Simulation summary

optPBE-vdW gives an arsenic dopant on a manganese site in orthorhombic MnAl₆ (1 in every 4 substituted) a substitution energy E_sub of 2.54 eV.
r2SCAN meta-GGA gives Co₄PdNi₃ (space group C2/m, #12) a net spin moment of 1.25 μB/atom.
HSE06 hybrid DFT gives Re substituting for V (5-fold site) in V2O5 (space group P-1) (1 in 8) (remark: doubtful: differences from other cells or methods may come from unequal k-meshes, smearings or other settings) a maximum local spin moment of 0.716 μB.
optB88-vdW gives Y₂IrSi (space group Amm2, #38) a calculated bandgap of 0.00 eV.
OFR2 predicts that a neutral ruthenium vacancy (4-fold site) in Nb₃Ru₅B₂ (space group P4/mbm, #127) (supercell of 40 atoms) has a density of states within about 0.4 eV of the Fermi energy of 0.325 states/eV per atom.
DFT (PBEsol) gives a neutral silver antisite on the selenium site (site 1 of 2) in RbAg₃Se₂ (space group C2/m, #12) (supercell of 36 atoms) a density of states within about 0.4 eV of the Fermi energy of 0.138 states/eV per atom.
DFT-LDA gives Mn3PtS8 (space group R-3m) (remark: doubtful: the moment doesn't fit the electron count, so bands are partly filled on this k-mesh) a maximum local spin moment of 2.993 μB.
HSE06 hybrid DFT gives a (010)-oriented surface of ordered Ge₀.₅Si₀.₅O₂ (space group Cmmm, #65) (6.1 Å slab) an ionization potential (IP) of 9.22 eV.
r²SCAN+rVV10 gives a manganese dopant on a copper site in SrYCuSe₃ (space group Cmcm, #63) (1 in every 6 substituted) a substitution energy E_sub of 0.39 eV.
SevenNet-0 (machine-learned potential) predicts that Fe₂Zr₃Si₄ (space group C2/m, #12) has a GH of 55.61 GPa, an E_Hill of 149.1 GPa, a Poisson's ratio (Hill) of 0.341, a polycrystalline longitudinal sound velocity of 6.232 km s⁻¹, a polycrystalline shear wave velocity of 3.064 km s⁻¹ and an elastic Debye temperature θD of 410.8 K.
HSE06 hybrid DFT gives a (112̄0)-oriented surface of Cd₃ZnS₂Te₂ (space group P3m1, #156) (8.5 Å slab) a calculated bandgap of 2.43 eV.
DFT (PBEsol) predicts that a neutral C interstitial in Ba2TaRuO6 (space group P4/mmm) (30-atom cell, from the pure elements) has a defect formation enthalpy ΔHf of 3.23 eV.